DFT results

Formula & Symmetry & Case & Method & Result \\
\hline
hexagonal ZnY6Ag & P-6m2, hexagonal & - & SevenNet-l3i5 (machine-learned potential) & lowest zone-center optical phonon frequency (negative if imaginary) -79.59 cm^-1 \\
rutile TiO2 & P4_2/mnm, tetragonal & (001) biaxial strain, ε = +1.5% & MACE-MPA-0 (machine-learned potential) & lowest zone-center optical phonon frequency (negative if imaginary) -125.3 cm^-1 \\
wurtzite GaN & - & (10-10) biaxial strain, ε = +2.4% & Tersoff (force field) & lowest zone-center optical phonon frequency (negative if imaginary) 154.6 cm^-1 \\
InGa2As2Sb & I-4m2 & - & r²SCAN & lowest zone-center optical phonon frequency (negative if imaginary) 58.56 cm^-1 \\
hexagonal La2SSe2 & P-6m2, hexagonal & (10-10) biaxial strain, ε = -1.5% & GGA-PBE & lowest zone-center optical phonon frequency (negative if imaginary) -44.42 cm^-1; direction-averaged optical dielectric constant 5.986; isotropically averaged refractive index n(λ → ∞) 2.447 \\
cubic Cs2SiF6 & Fm-3m, cubic & - & GGA-PBE & lowest zone-center optical phonon frequency (negative if imaginary) 58.02 cm^-1 \\
NbSi3C4 & P3m1 & - & GFN1-xTB (tight binding) & lowest zone-center optical phonon frequency (negative if imaginary) 93.74 cm^-1 \\
rhombohedral LuSc3Ga2Al2O12 & R3, rhombohedral & uniaxial strain ∥ [0001]: +2.4%, transverse dimensions constant & GGA-PBE & lowest zone-center optical phonon frequency (negative if imaginary) 110.1 cm^-1 \\